When the reaction Al(CH3)2* + NiCl2* → Al(CH3)2Cl* + NiCl* on Al-terminated NiAl(100) is calculated with harmonic transition-state theory on RPBE//rev-vdW-DF2 (remark: close to its periodic image, so may depend on the cell's size; further bonds break past the saddle), the log10 of the forward rate constant in s⁻¹ at 200 °C, per site at unit coverages is 6.6, the log10 of the forward rate constant in s⁻¹ at 300 °C, per site at unit coverages is 7.7, the log10 of the forward rate constant in s⁻¹ at 400 °C, per site at unit coverages is 8.4 and the log10 of the reverse rate constant in s⁻¹ at 300 °C, per site at unit coverages is 8.4. When the reaction Ir(EtCp)(chd)* → Ir(cyclo[CH2CHCHCHCHCH])(EtCp)* + H* on Ir(111) precovered with 3.7 NH per nm² (1.61 nm² cell, chd: 1,3-cyclohexadiene) is calculated with harmonic transition-state theory on r²SCAN+rVV10//rev-vdW-DF2 (remark: the same calculation in rev-vdW-DF2 missed its lab check on clean surfaces' barriers; the layer has a lower arrangement that the search missed; the search may have missed a lower arrangement of the layer; may be too fast, as any rise to the separated fragments isn't counted), the log10 k_fwd (s⁻¹) at 200 °C is 4.4, the log10 k_fwd (s⁻¹) at 300 °C is 5.9 and the log10 k_fwd (s⁻¹) at 400 °C is 7.0. When bond scission in adsorbed SiICH2CHCH2 yielding SiCH2CHCH2* + I* on the Ni/Si termination of NiSi(010) (Miller indices for b < a < c) is calculated with harmonic transition-state theory on optB88-vdW//rev-vdW-DF2 (remark: the same calculation in rev-vdW-DF2 missed its lab check on barriers), the log10 k_fwd (s⁻¹) at 200 °C is 10.9, the log10 k_fwd (s⁻¹) at 300 °C is 11.2, the log10 k_fwd (s⁻¹) at 400 °C is 11.3 and the log10 of the reverse rate constant in s⁻¹ at 300 °C, per site at unit coverages is 10.8. When the reaction Mo(NH2)Br4* + H* → Mo(NH2)Br3* + HBr* on Mo/N-terminated β-Mo2N(001) is calculated with harmonic transition-state theory on rev-vdW-DF2 (remark: this method missed its lab check on barriers; the path's real top is probably higher; only an estimate, as no saddle converged), the log10 of the forward rate constant in s⁻¹ at 200 °C, per site at unit coverages is -10.9, the log10 of the forward rate constant in s⁻¹ at 300 °C, per site at unit coverages is -6.5, the log10 of the forward rate constant in s⁻¹ at 400 °C, per site at unit coverages is -3.4 and the log10 of the reverse rate constant in s⁻¹ at 300 °C, per site at unit coverages is 4.2. We ran harmonic transition-state theory on rev-vdW-DF2 on the reaction MoCp(CO)2(NO)* + O* → MoCp(CO)(NO)* + CO2* on Mo(111) (remark: this method missed its lab check on barriers; an adsorbate's ring lies on the surface, and has nearly left its metal; a much lower path may exist; the path's real top is probably higher; only an estimate, as no saddle converged) and found that its log10 of the forward rate constant in s⁻¹ at 200 °C, per site at unit coverages is -15.5, its log10 of the forward rate constant in s⁻¹ at 300 °C, per site at unit coverages is -10.6 and its log10 of the forward rate constant in s⁻¹ at 400 °C, per site at unit coverages is -7.2. We ran harmonic transition-state theory on optB88-vdW//rev-vdW-DF2 on the reaction Co(EtCp)2* → Co(cyclo[C(CHCH3)CHCHCHCH])(EtCp)* + H* on Si-terminated CoSi2(111) precovered with 8.1 H per nm² (1.49 nm² cell) (remark: the same calculation in rev-vdW-DF2 missed its lab check on clean surfaces' barriers; the layer has a lower arrangement that the search missed; may be too fast, as any rise to the separated fragments isn't counted) and found that its log10 k_fwd (s⁻¹) at 200 °C is 1.3, its log10 k_fwd (s⁻¹) at 300 °C is 3.4 and its log10 k_fwd (s⁻¹) at 400 °C is 4.8. We ran harmonic transition-state theory on rev-vdW-DF2 on the SiBr(CH3)3* fragmentation step giving SiBr(CH3)2* + CH3* on an W(110) slab (remark: this method missed its lab check on barriers; only an estimate, as no saddle converged; further bonds break past the saddle) and found that its log10 k_fwd (s⁻¹) at 200 °C is 5.3, its log10 k_fwd (s⁻¹) at 300 °C is 6.7, its log10 k_fwd (s⁻¹) at 400 °C is 7.8 and its log10 of the reactive sticking coefficient at 300 °C is -2.9. We ran harmonic transition-state theory on RPBE//rev-vdW-DF2 on HI* → H* + I* on PF3-precovered Ru(0001) (2.9 PF3/nm²) (1.02 nm² cell) (remark: the saddle is mainly another motion than the bond's breaking) and found that its log10 k_fwd (s⁻¹) at 200 °C is 12.3, its log10 k_fwd (s⁻¹) at 300 °C is 12.4, its log10 k_fwd (s⁻¹) at 400 °C is 12.4 and its log10 of the reverse rate constant in s⁻¹ at 300 °C, per site at unit coverages is -5.4. When the reaction MoO2Cl2* → MoOCl2* + O* on Si-terminated tetragonal MoSi2(112) precovered with 4.0 N(CH3)2 per nm² (1.24 nm² cell) is calculated with harmonic transition-state theory on RPBE//rev-vdW-DF2 (remark: the surface itself rearranges; it may split as it lands; may be too fast, as any rise to the separated fragments isn't counted), the log10 k_fwd (s⁻¹) at 200 °C is 10.0, the log10 k_fwd (s⁻¹) at 300 °C is 10.6 and the log10 k_fwd (s⁻¹) at 400 °C is 10.9. When the elementary step SiH3Cl* → SiH2Cl* + H* on the Si termination of TaSi2(10-12) at 7.9 nm⁻² Br precoverage (1.53 nm² cell) is calculated with harmonic transition-state theory on optB88-vdW//rev-vdW-DF2 (remark: the same calculation in rev-vdW-DF2 missed its lab check on clean surfaces' barriers; the surface itself rearranges; an adsorbed state may be short-lived; the layer has a lower arrangement that the search missed; may include a further rebuilding of the surface), the log10 k_fwd (s⁻¹) at 200 °C is -2.8, the log10 k_fwd (s⁻¹) at 300 °C is -0.5 and the log10 k_fwd (s⁻¹) at 400 °C is 1.2. We ran harmonic transition-state theory on rev-vdW-DF2 on the bond scission of adsorbed CHOH that gives COH* and H* on rhodium (100) (remark: this method missed its lab check on barriers) and found that its log10 k_fwd (s⁻¹) at 200 °C is 11.9, its log10 k_fwd (s⁻¹) at 300 °C is 12.1, its log10 k_fwd (s⁻¹) at 400 °C is 12.2 and its log10 of the reverse rate constant in s⁻¹ at 300 °C, per site at unit coverages is 3.8. We ran harmonic transition-state theory on RPBE//rev-vdW-DF2 on the reaction SiH3CH3* → CH3* + SiH3* on Si-terminated PtSi(011) (axes b < a < c) precovered with 17.7 Pt per nm² (1.58 nm² cell) (remark: an adsorbed state may be short-lived; it may split as it lands; only an estimate, as no saddle converged; the reactant is unbound in this method, so this means little) and found that its log10 k_fwd (s⁻¹) at 200 °C is 1.4, its log10 k_fwd (s⁻¹) at 300 °C is 3.1 and its log10 k_fwd (s⁻¹) at 400 °C is 4.3.